Compound	System	Method	Remark	Mean nearest-neighbour distance of tin [Å]	min. NN distance of Sn [Å]	d_max(Sn–NN) [Å]	Sn off-centering distance [Å]	Average distance from the original host atom to its nearest neighbors before substitution [Å]
InN (space group P6_3mc) doped with 8.9×10²⁰ cm⁻³ of Sn replacing 2.78% of the In atoms	periodic array of neutral dopants, at the undoped r2SCAN lattice, site symmetry 3m	r2SCAN	not checked against measurements	2.093	2.092	2.096	0.00	2.163